DFT results

At the rSCAN level, Zr₂Sn₂PtS₁₀ [P3̄m1] (at 1.5 GPa) shows a computed band gap E_g of 0.72 eV.